We ran CCSD(T)//ωB97X-D3(BJ) on gaseous TiCl4(CO) (name: carbonyltetrachlorotitanium) (remark: not checked against measurements; a large triples correction) and found that its vertical electron affinity is 2.28 eV, its adiabatic electron affinity is 2.84 eV and its anion vertical detachment energy is 3.26 eV.

When gaseous MoCl5(py) (name: pentachloro(pyridine)molybdenum) is calculated with ωB97M-V//ωB97X-D3(BJ) (remark: not checked against measurements), the vertical electron affinity is 3.71 eV.

When gaseous MnCp(CO)(CNMe) (name: carbonyl(cyclopentadienyl)(methyl isocyanide)manganese) is calculated with r²SCAN-D4//ωB97X-D3(BJ) (remark: not checked against measurements; a ground state's spin is unsure), the vertical electron affinity is 0.42 eV and the adiabatic electron affinity is 1.32 eV.